A neutral Ag-on-W antisite (site 2 of 2) in W3Ag (space group P2/m) (24-atom cell, Ag-rich) was studied in DFT-PBE, where its defect formation enthalpy ΔHf equals 1.64 eV. Within DFT-r2SCAN, a neutral Al vacancy in AlGaO3 (space group R3c) (40-atom cell, from the pure elements) is found to have a defect formation enthalpy ΔHf of 12.98 eV. A neutral H interstitial in Sc2Ni2SnTe (space group R3m) (24-atom cell, from the pure elements) was studied in DFT-PBE (remark: doubtful: it includes the strain energy of another functional's geometry), where its defect formation enthalpy ΔHf equals 0.64 eV. Neutral Al_As in Al₃PAs₂ (space group I4̄m2) (vs. pure elements, 30 atoms/cell) was studied in DFT-PBE, where its defect formation enthalpy ΔHf equals 3.81 eV. Within SevenNet-l3i5 (machine-learned potential), a neutral P vacancy in GaAlPSb (space group R3m) (28-atom cell, from the pure elements) is found to have a defect formation enthalpy ΔHf of 2.09 eV. Neutral Zr_Ti (site 2 of 2) in ordered Hf₀.₂₅Zr₀.₂₅Ti₀.₅O₂ (space group I4̄m2) (vs. pure elements, 36 atoms/cell) was studied in PW91 (remark: doubtful: it includes the strain energy of another functional's geometry), where its defect formation enthalpy ΔHf equals 0.56 eV. Within DFT-PBEsol, a neutral Sn vacancy in TaSiCSn (space group Pmm2) (32-atom cell, from the pure elements) (remark: doubtful: it includes the strain energy of another functional's geometry) is found to have a defect formation enthalpy ΔHf of 0.62 eV. Within DFT-PBEsol, a neutral Si vacancy in tetragonal WSi2 (space group I4/mmm) (27-atom cell, Si-rich) is found to have a defect formation enthalpy ΔHf of 2.87 eV. Within TPSS, a neutral Te vacancy (site 2 of 2) in Mo4S3Se3Te2 (space group Pm) (24-atom cell, from the pure elements) (remark: doubtful: it includes the strain energy of another functional's geometry) is found to have a defect formation enthalpy ΔHf of 1.55 eV. A neutral Hf vacancy (site 2 of 2) in Hf3ZrSe8 (space group C2/m) (24-atom cell, from the pure elements) was studied in PET-OMat-S+D3(BJ) (machine-learned potential), where its defect formation enthalpy ΔHf equals 7.07 eV. Within DFT-PBEsol, neutral Oᵢ in Ga₂AlP₃ (space group I4̄m2) (vs. pure elements, 30 atoms/cell) is found to have a defect formation enthalpy ΔHf of -1.94 eV. Within PET-OMat-S (machine-learned potential), neutral Cd_Zn (site 3 of 4) in ordered Cd₀.₂Zn₀.₈S₀.₈Se₀.₂ (space group Cm) (vs. pure elements, 30 atoms/cell) is found to have a defect formation enthalpy ΔHf of 0.37 eV. A neutral Hf vacancy in HfZrC2 (space group Pmmn) (32-atom cell, from the pure elements) was studied in LAK (remark: doubtful: it includes the strain energy of another functional's geometry), where its defect formation enthalpy ΔHf equals 9.30 eV. Neutral V_O (6-fold site) in Ca₆HfO₈ (space group Fm3̄m) (vs. pure elements, 30 atoms/cell) was studied in MACE-MPA-0 (machine-learned potential), where its defect formation enthalpy ΔHf equals 7.45 eV. Within MACE-MPA-0 (machine-learned potential), neutral V_Zn (site 1 of 4) in MgCdZn₄O₆ (space group Cm) (vs. pure elements, 36 atoms/cell) is found to have a defect formation enthalpy ΔHf of 4.07 eV. Within MACE-MPA-0 (machine-learned potential), a neutral Ge vacancy (site 1 of 2) in SnGe3O8 (space group Cmmm) (24-atom cell, from the pure elements) is found to have a defect formation enthalpy ΔHf of 10.29 eV.